Simulation summary

We ran r2SCAN ΔSCF on r2SCAN+rVV10 geometries on a surface Ir atom (bonded to 9 Ir, and to I of the adsorbate; level with the adsorbate-free surface's top heavy atom; one of 6 alike) beside reacted TiI4 (split into I2Ti (on Ir) and 2 × I (on Ir)) on adsorbate-free Ir (111) facet (surface coverage 0.98 nm⁻²) (remark: its lab check passed, but had no case like this; other products may be lower) and found that its binding energy of the Ir 4f7/2 photoemission line (zero at the Fermi level, calibrated using one measured line) is 60.44 eV, its Ir 4f7/2 chemical shift referenced to the substrate's own Ir 4f7/2 line is -0.37 eV, its initial-state component of the Ir 4f7/2 binding energy shift with respect to the substrate line is -0.38 eV and its relaxation contribution to the Ir 4f7/2 chemical shift with respect to the substrate peak is 0.01 eV.